Computed values

## ordered Hf0.5Ti0.5Ag5 in #139
DFT-LDA results
remark: doubtful: it includes the strain energy of another functional's geometry
energy of mixing from HfAg5 and TiAg5 in the P4/mmm structure: -2.807 meV/atom